Computed values

Within r2SCAN, In2CrS4 (indium chromium sulfide) (Imma) is found to have a bulk modulus of 73 GPa.

Within r2SCAN, Sr3Si2As4 (C2/c) is found to have a bulk modulus of 46 GPa.

β-molybdenum digermanide (I4/mmm) was studied in r2SCAN, where its bulk modulus equals 177 GPa.

MgTi2B6 (magnesium titanium boride) (P6/mmm) was studied in r2SCAN, where its bulk modulus equals 212 GPa.

Fe4Co8Ga3Ge (iron cobalt gallium germanide) (R-3m) was studied in r2SCAN, where its bulk modulus equals 207 GPa.

Within r2SCAN, Y3Fe4Al2 (P-1) is found to have a bulk modulus of 82 GPa.

the Ta-Mo-Fe compound Ta6Mo5Fe (Immm) was studied in r2SCAN, where its bulk modulus equals 227 GPa.

niobium trisulphide-I (P-1) was studied in r²SCAN+rVV10, where its bulk modulus equals 47 GPa.

Within r2SCAN, KAl3Si3O10(OH)2 (Cc) is found to have a bulk modulus of 58 GPa. Experimentally, KAl3Si3O10(OH)2 (muscovite, C2/c) has a bulk modulus of 61.4 GPa (isothermal, powder XRD compression).

Ir4CuGa3 (I4/mmm) was studied in r2SCAN, where its bulk modulus equals 251 GPa.

Within r2SCAN, the Mn-Ga compound Mn2Ga3 (P4/m) is found to have a bulk modulus of 90 GPa.

Mg2Cd2Te3Se (C2) was studied in r²SCAN+rVV10, where its bulk modulus equals 43 GPa.

CaSi7P10 (P1) was studied in r2SCAN, where its bulk modulus equals 51 GPa.

Within r2SCAN, CeB2C (R-3m) (treated as non-magnetic) is found to have a bulk modulus of 166 GPa.

Within r2SCAN, Bi2MgO6 (P42/mnm) is found to have a bulk modulus of 142 GPa.

Within r2SCAN, the Hf-Cu-Sn compound Hf5CuSn3 (P63/mcm) is found to have a bulk modulus of 125 GPa.